First-principles data

## NbAlC2 [P3m1]
DFT-PBE results
density: 4.773 g/cm³
mean distance to the nearest neighbour: 2.062 Å
lattice constant a: 3.557 Å
lattice constant c: 4.569 Å
mean distance from the Al site to its 4 nearest neighbours: 2.077 Å

## CdSnCuO3 [Pmm2, orthorhombic]
DFT-PBE results
density of states within about 0.4 eV of the Fermi level: 0.202 states/eV per atom

## Ti6BSi2 [P-62m, hexagonal]
DFT-PBE results
density of states at the Fermi level: 0.607 states/eV per atom

## nickel tungstate [P2/c, monoclinic], FM ordering
DFT (LDA) results
magnetic moment: 0.3 μB per atom

## Mn3Ge [Pm-3m, cubic]
DFT (LDA) results
formation energy: 0.0 eV per atom

## TaNb3O8 [Pmmm], +1% biaxial strain in the (001) plane
DFT (r2SCAN) results
density of states within about 0.4 eV of the Fermi level: 0.449 states/eV per atom
energy relative to the unstrained cell: 4.100 meV/atom
mean in-plane stress, positive in tension: 5.609 GPa

## MgZn3O4 [P3m1], +2.4% biaxial strain in the (0001) plane
DFT-PBEsol results
volume: 12 Å³ per atom

## Ca2BiTaO6 [I4/m]
DFT (LDA) results
volume: 14 Å³ per atom

## ordered NiGe0.5Si0.5 [Pmm2, orthorhombic]
DFT-PBEsol results
volume: 12 Å³ per atom

## SiGe [Imm2]
MACE-MPA-0 (machine-learned potential) results
bulk modulus: 78 GPa

## Ho2Fe7Ag4In12 [Cmmm, orthorhombic]
DFT-PBE results
volume: 21 Å³ per atom

## HfZrN [Pm, monoclinic], biaxially strained by -0.75% in the (001) plane
PET-OMat-S (machine-learned potential) results
volume: 16 Å³ per atom